Computed values

r2SCAN+rVV10 predicts that atomic Si (one atom) on free-standing graphene with a single-ring hexavacancy lined by 6 O atoms in place of its rim carbons (remark: r2SCAN+rVV10 missed the one such barrier measured; bonds of the sheet break open) has a relative energy ΔE at the permeation TS (vs. free atom) of 0.00 eV and a relative energy of the penetration transition state, pristine-sheet adatom reference of 0.57 eV.

RPBE on r2SCAN+rVV10 geometries gives Fe adatom on free-standing 1H-MoSe₂ monolayer with a MoSe_6 vacancy, one Mo removed with all six nearest Se (remark: the same calculation in r2SCAN+rVV10 missed its lab check; the empty opening is metastable) an ETS (through-sheet penetration, free atom = 0) of -4.55 eV and a transition-state energy of through-layer migration, adatom on the pristine layer as reference of -3.38 eV.

rev-vdW-DF2 on r2SCAN+rVV10 geometries gives 1T-PtSe₂ monolayer, free-standing, with adjacent upper-face and lower-face Se vacancies at minimum separation and one Re atom (remark: the same calculation in r2SCAN+rVV10 missed its lab check; may not be converged) an ETS (through-sheet penetration, free atom = 0) of -4.49 eV.

RPBE on r2SCAN+rVV10 geometries gives one Pt atom on free-standing monolayer 1H-MoS2 with two S vacancies, one in each face and as close as they can be, at 4% biaxial tension (remark: the same calculation in r2SCAN+rVV10 missed its lab check; may not be converged) an ETS (through-sheet penetration, free atom = 0) of -4.06 eV and a transition-state energy of through-layer migration, adatom on the pristine layer as reference of -1.64 eV.

rev-vdW-DF2 on r2SCAN+rVV10 geometries predicts that V/1T-TiS₂ monolayer with one upper-face S monovacancy (one V atom, no substrate) (remark: the same calculation in r2SCAN+rVV10 missed its lab check) has an ETS (through-sheet penetration, free atom = 0) of -3.47 eV and a transition-state energy of through-layer migration, adatom on the pristine layer as reference of 1.51 eV.

rev-vdW-DF2 on r2SCAN+rVV10 geometries predicts that single calcium adatom on suspended monolayer ZrS₂ (1T polytype) without defects (remark: the same calculation in r2SCAN+rVV10 missed its lab check; may not be converged) has an ETS (through-sheet penetration, free atom = 0) of 0.51 eV.

HSE06-D3(BJ) on r2SCAN+rVV10 geometries gives one Se atom on free-standing monolayer 1H-WS₂ with two S vacancies, one in each face and as close as they can be (remark: r2SCAN+rVV10 missed the one such barrier measured; bonds of the sheet break open; partly strain, at r2SCAN+rVV10's lattice constant) a relative energy ΔE at the permeation TS (vs. free atom) of -1.46 eV and a relative energy of the penetration transition state, pristine-sheet adatom reference of 0.00 eV.

RPBE on r2SCAN+rVV10 geometries predicts that one V atom on free-standing monolayer 1H-WSe2 with O in place of one Se of the upper face (remark: the same calculation in r2SCAN+rVV10 missed its lab check; the path crosses beside the opening) has an ETS (through-sheet penetration, free atom = 0) of -0.05 eV and a transition-state energy of through-layer migration, adatom on the pristine layer as reference of 1.10 eV.

RPBE on r2SCAN+rVV10 geometries gives one Nb atom on free-standing monolayer 1H-MoTe2 with one Te vacancy in the upper face (remark: the same calculation in r2SCAN+rVV10 missed its lab check; the top is a crossing of two electronic states) an ETS (through-sheet penetration, free atom = 0) of -1.48 eV and a transition-state energy of through-layer migration, adatom on the pristine layer as reference of 0.22 eV.

r2SCAN+rVV10 predicts that one Se atom on free-standing graphene with a six-atom hole (one ring) whose 6 rim atoms each carry one H (remark: r2SCAN+rVV10 missed the one such barrier measured) has a relative energy ΔE at the permeation TS (vs. free atom) of 0.28 eV.

HSE06-D3(BJ) on r2SCAN+rVV10 geometries predicts that one C atom on free-standing monolayer h-BN, four-atom hole around one B (that B and its three neighbours removed) (remark: r2SCAN+rVV10 missed the one such barrier measured; bonds of the sheet break open; the top is no saddle, but the path's highest minimum; partly strain, at r2SCAN+rVV10's lattice constant) has a relative energy ΔE at the permeation TS (vs. free atom) of -6.12 eV and a relative energy of the penetration transition state, pristine-sheet adatom reference of -5.12 eV.

rev-vdW-DF2 on r2SCAN+rVV10 geometries predicts that one B atom on free-standing monolayer 1H-WSe₂ with two Se vacancies, one in each face and as close as they can be (remark: r2SCAN+rVV10 missed the one such barrier measured; bonds of the sheet break open; partly strain, at r2SCAN+rVV10's lattice constant) has a relative energy ΔE at the permeation TS (vs. free atom) of -5.00 eV and a relative energy of the penetration transition state, pristine-sheet adatom reference of -2.90 eV.

RPBE on r2SCAN+rVV10 geometries predicts that single Sc atom on free-standing monolayer 1H-MoTe₂ with one Te of the top layer substituted by O (remark: the same calculation in r2SCAN+rVV10 missed its lab check; the highest hop lies on one face, not in the crossing) has an ETS (through-sheet penetration, free atom = 0) of -0.91 eV and a transition-state energy of through-layer migration, adatom on the pristine layer as reference of 0.28 eV.

rev-vdW-DF2 on r2SCAN+rVV10 geometries predicts that one N atom on free-standing monolayer h-BN with a four-atom hole (one N and its three neighbours) whose 6 rim atoms are replaced by O (remark: r2SCAN+rVV10 missed the one such barrier measured; changing places with one of the sheet's atoms may be far easier; partly strain, at r2SCAN+rVV10's lattice constant) has a relative energy ΔE at the permeation TS (vs. free atom) of 0.43 eV, an energy at the through-sheet transition state with respect to half a N₂ molecule of 5.55 eV and a relative energy of the penetration transition state, pristine-sheet adatom reference of 0.95 eV.

HSE06+rVV10 on r2SCAN+rVV10 geometries gives single Sr atom on free-standing graphene with a six-atom vacancy (one ring removed) whose 6 edge atoms are each terminated by one F (remark: the same calculation in r2SCAN+rVV10 missed its lab check) an ETS (through-sheet penetration, free atom = 0) of -0.84 eV and a transition-state energy of through-layer migration, adatom on the pristine layer as reference of 0.18 eV.

r2SCAN+rVV10 gives an isolated Ta atom on suspended defect-free single-layer 2H-MoS₂, strained 6% biaxially in tension (remark: this method missed its lab check; the top is a crossing of two electronic states) an ETS (through-sheet penetration, free atom = 0) of -5.07 eV and a transition-state energy of through-layer migration, bulk tantalum as reference of 3.23 eV.

RPBE on r2SCAN+rVV10 geometries gives single V atom on free-standing graphene with a six-atom vacancy (one ring removed) whose 6 edge atoms are each terminated by one F (remark: the same calculation in r2SCAN+rVV10 missed its lab check) an ETS (through-sheet penetration, free atom = 0) of -0.63 eV and a transition-state energy of through-layer migration, adatom on the pristine layer as reference of 0.03 eV.

HSE06+rVV10 on r2SCAN+rVV10 geometries gives an isolated Ta atom on suspended defect-free single-layer 2H-WSe₂, strained 4% biaxially in tension (remark: the same calculation in r2SCAN+rVV10 missed its lab check; may not be converged) an ETS (through-sheet penetration, free atom = 0) of -1.52 eV.

HSE06+rVV10 on r2SCAN+rVV10 geometries gives In adatom on free-standing single-layer 1H-MoS₂ under 4% biaxial tensile strain, with one S vacancy in the top face and one in the bottom face as close as possible (remark: the same calculation in r2SCAN+rVV10 missed its lab check; the saddle is unconfirmed) an ETS (through-sheet penetration, free atom = 0) of -2.20 eV and a transition-state energy of through-layer migration, adatom on the pristine layer as reference of -0.01 eV.

rev-vdW-DF2 on r2SCAN+rVV10 geometries predicts that Sc/1T-PtS₂ monolayer with one upper-face S monovacancy (one Sc atom, no substrate) (remark: the same calculation in r2SCAN+rVV10 missed its lab check) has an ETS (through-sheet penetration, free atom = 0) of -4.00 eV and a transition-state energy of through-layer migration, adatom on the pristine layer as reference of 0.34 eV.